crystal & space group & case & functional & remark & result & experiment \\
\hline
Cu2 In1 Pt9 & P4/mmm & - & MS2 & - & density of states within about 0.4 eV of the Fermi energy 0.820 states/eV per atom & - \\
As1 Cu3 Te4 & Pmn21 & - & DFT-HSE06 & - & density of states within about 0.4 eV of the Fermi energy 0.134 states/eV per atom & - \\
Ba2Sr6Ca & C2/m & (100) surface, 12.6 Å film & HSEsol & doubtful: it includes the strain energy of another functional's geometry & surface formation energy 0.43 J/m2 & - \\
Al2PAs & P-4m2 & neutral P vacancy, 32-atom cell, from the pure elements & DFT (LDA) & doubtful: it includes the strain energy of another functional's geometry & defect formation energy 4.39 eV & - \\
ZrPdIn2 & P4/mmm & (110) surface, 9.1 Å film & HISS & - & density of states within about 0.2 eV of the Fermi energy 0.460 states/eV per atom & - \\
Ag1 Au8(110) surface & I4/mmm & 6.1 Å film & r2SCAN+SOC & - & electron work function 5.09 eV & - \\
InGaP2 & R-3m & - & DFT-r2SCAN & - & cell parameter a 3.996 angstrom; lattice constant c 40.12 angstrom & - \\
HfNi2B2 & I4/mmm & Ti substituting for Hf, 1 in 5 & TASK & - & density of states within about 0.4 eV of the Fermi energy 0.493 states/eV per atom & - \\
α-Ta2C & - & Bi_Ta, 1 in 18 & DFT (LDA) & doubtful: it includes the strain energy of another functional's geometry & ΔE_sub 5.30 eV & - \\
Ag1 In1 Pd1 Rh1(110) surface & F-43m & 6.7 Å film & DFT-PBEsol & - & theoretical bandgap 0.00 eV & - \\
scheelite-type RbO4I(001) surface & - & 12.9 Å film & MVS & - & electron affinity χ 4.28 eV & - \\
Mo1 Se1 Te3 Ti1 & C2/m & 2D slab, 2 layers & TM & - & electron work function 5.27 eV & - \\
Sn3Bi6Sb2As & C2/m & - & DFT-r2SCAN & doubtful: the cell and its end members may not have kept one structure & energy of mixing ΔE_mix (reference states: SnBi2Sb and SnBi2As, both in space group R-3m) 4.626 meV atom⁻¹ & - \\
Cu1 Pt2 Y1(100) surface & I4/mmm & 6.1 Å film & MACE-MPA-0 (machine-learned potential) & - & surface formation energy 1.34 J/m2 & - \\
Ga1 In3 S3 Se1 & Pm & Si_In (next to 1 In and 3 S), 1 in 12 & DFT-HSE06 & doubtful: it includes the strain energy of another functional's geometry & ΔE_sub 1.94 eV & - \\
Cl6 Li1 Na2 Sc1 & R3 & V_Sc (q = 0), 40-atom cell & DFT (LDA) & - & net spin magnetisation per cell 3.001 μ_B; largest single-site spin moment (m_max) 0.386 μ_B & - \\
Al2 O3(010) surface & P21/c & 6.0 Å film & DFT-PBEsol & - & electron affinity χ 3.92 eV & Al2 O3 (phase not stated): electron affinity 1.92 eV \\
C1 Hf2 In2 Ti4(101) surface & I4/mmm & 9.8 Å film & DFT-r2SCAN & - & mean NN distance 2.318 angstrom; film thickness measured between the outermost atomic centers 7.943 angstrom; shortest interatomic distance 2.074 angstrom & - \\
F6 Na2 Sn1 & P-31m & Sn_Na (q = 0), 27-atom cell & DFT-HSE06 & - & theoretical maximum bandgap in the neighbourhood of the Fermi energy 4.362 eV; theoretical gap between the highest occupied and lowest unoccupied levels 0.000 eV & - \\
Al1 F6 Fe1 & P-31c & - & DFT-HSE06 & - & theoretical maximum bandgap in the neighbourhood of the Fermi energy 5.566 eV; theoretical gap between the highest occupied and lowest unoccupied levels 5.566 eV; largest single-site spin moment (m_max) 4.302 μ_B & - \\
Fe1 Pt1 Ti2(110) surface & P4/mmm & 10.1 Å film & DFT-r2SCAN & - & surface formation energy 2.23 J/m2 & - \\
HfNi4Si2 & P42/mnm & neutral Ni-on-Si antisite, 28-atom cell, from the pure elements & r2SCAN+rVV10 & doubtful: it includes the strain energy of another functional's geometry & defect formation energy 2.11 eV & - \\
Al6 Ta1 W4 & Amm2 & - & MS-PBEl & doubtful: it includes the strain energy of another functional's geometry & energy of mixing ΔE_mix (reference states: Ta5Al6 and W5Al6, both in space group Cmmm) -2.263 meV atom⁻¹ & - \\
Al3 Mo1 N6 Nb2 & P3m1 & - & DFT-r2SCAN & - & cell parameter a 3.098 angstrom; lattice constant c 16.80 angstrom & - \\